The (010) face of Pb₅Se₃Te₂ (space group Immm) (12.5 Å slab) was studied in HISS+SOC, where its ionization energy equals 4.7 eV.